DFT results

Fe3Lu2Mo [No. 194] was studied in r2SCAN meta-GGA, where its rigidity modulus equals 33 GPa and its Young's modulus of elasticity equals 90 GPa. titanium monohydride [No. 225] was studied in r2SCAN meta-GGA, where its rigidity modulus equals 45 GPa and its Young's modulus of elasticity equals 124 GPa. FeNb2 [No. 47] was studied in r2SCAN meta-GGA, where its rigidity modulus equals 52 GPa and its Young's modulus of elasticity equals 142 GPa. FeMo3 [No. 223] was studied in DFT (PBEsol), where its rigidity modulus equals 121 GPa and its Young's modulus of elasticity equals 315 GPa. Within r2SCAN meta-GGA, Fe4NbSn2Ti [No. 123] is found to have a rigidity modulus of 80 GPa and a Young's modulus of elasticity of 202 GPa. Within r2SCAN meta-GGA, CuMn3 [No. 221] is found to have a rigidity modulus of 48 GPa and a Young's modulus of elasticity of 122 GPa. Within r2SCAN meta-GGA, Na3BO3 [P21/c] is found to have a rigidity modulus of 27 GPa and a Young's modulus of elasticity of 70 GPa. Ti2MnZnAl4 [P4/mmm] was studied in DFT (PBEsol), where its rigidity modulus equals 83 GPa and its Young's modulus of elasticity equals 200 GPa. Mn3NbNi5 [No. 146] was studied in r2SCAN meta-GGA, where its rigidity modulus equals 67 GPa and its Young's modulus of elasticity equals 176 GPa. Within r²SCAN+U, CrCu3LuO12Tc3 [No. 148] is found to have a rigidity modulus of 99 GPa and a Young's modulus of elasticity of 259 GPa. Within r²SCAN+U+rVV10, Br6K2Mo [No. 128] is found to have a rigidity modulus of 9 GPa and a Young's modulus of elasticity of 23 GPa. In experiments on ZnTe (F-43m), the shear modulus is 23.5 GPa and the Young's modulus is 61.1 GPa. zinc telluride [No. 129] was studied in r²SCAN+rVV10, where its rigidity modulus equals 14.6 GPa and its Young's modulus of elasticity equals 36 GPa. Within r2SCAN meta-GGA, B3Mn4V [No. 140] is found to have a rigidity modulus of 165 GPa and a Young's modulus of elasticity of 393 GPa. Within r2SCAN meta-GGA, CaPo4SrTh [No. 10] is found to have a rigidity modulus of 15 GPa and a Young's modulus of elasticity of 37 GPa. Within r2SCAN meta-GGA, Co8NiPd [No. 83] is found to have a rigidity modulus of 78 GPa and a Young's modulus of elasticity of 206 GPa. Within r2SCAN meta-GGA, Ga2Mn9SiTi6 [No. 164] is found to have a rigidity modulus of 89 GPa and a Young's modulus of elasticity of 199 GPa. Within r2SCAN meta-GGA, CMnV [No. 123] is found to have a rigidity modulus of 96 GPa and a Young's modulus of elasticity of 246 GPa. Within DFT (PBEsol), Al5Au3Mg [No. 44] is found to have a rigidity modulus of 36 GPa and a Young's modulus of elasticity of 97 GPa. HoIr3B [Pm-3m] was studied in DFT (PBEsol), where its rigidity modulus equals 120.9 GPa and its Young's modulus of elasticity equals 312 GPa. AlO4V2 [No. 74] was studied in r²SCAN+U, where its rigidity modulus equals 76 GPa and its Young's modulus of elasticity equals 202 GPa. Co2Fe11Pd3 [No. 221] was studied in r2SCAN meta-GGA, where its rigidity modulus equals 78 GPa and its Young's modulus of elasticity equals 204 GPa. Within r2SCAN meta-GGA, CaN2Sn [No. 166] is found to have a rigidity modulus of 103 GPa and a Young's modulus of elasticity of 255 GPa. C5Ca2Co5LuY2 [No. 47] was studied in r2SCAN meta-GGA, where its rigidity modulus equals 60 GPa and its Young's modulus of elasticity equals 153 GPa. LiFeO2 [Pna21] was studied in r²SCAN+U, where its rigidity modulus equals 41 GPa and its Young's modulus of elasticity equals 106 GPa.